First-principles data

| compound | space group | system | functional | result |
|---|---|---|---|---|
| orthorhombic Ca<sub>2</sub>Co<sub>4</sub>GeSbSi<sub>2</sub> | Amm2 | - | DFT (r2SCAN) | mean distance from Sb to its 4 nearest neighbours 2.459 Å |
| Lu4Ir2AgAuC2 | I4/mmm | - | r²SCAN+SOC | density of states within about 0.2 eV of the Fermi level 0.247 states/eV per atom |
| HfZr2TiN4 | Pmm2 | - | PET-OMat-S (machine-learned potential) | lowest optical phonon at the zone centre (negative if imaginary) 122.3 cm⁻¹ |
| monoclinic AuGeTe<sub>4</sub> | C2/m | +2.4% isotropic strain within the (010) plane | rev-vdW-DF2 | calculated band gap 0.00 eV |
| Cd2Hg2ZnSe5 | Cm | -1.5% biaxial strain in the (001) plane | DFT (PBEsol) | calculated band gap 0.00 eV |
| orthorhombic CoSbS (cobalt antimony sulfide) | Pca2<sub>1</sub> | - | PBEsol+DMFT | largest lasting moment of a d shell in the paramagnet 0.040 μB; largest instantaneous moment of a d shell 1.343 μB |
| tetragonal Bi<sub>2</sub>In<sub>4</sub>SbSe | I-42m | - | DFT (r2SCAN) | volume 36.7 Å³ per atom |
| orthorhombic AlNO<sub>2</sub>Zn<sub>2</sub> | Cmc2<sub>1</sub> | - | r²SCAN+D3(BJ) | energy of formation -1.71 eV per atom |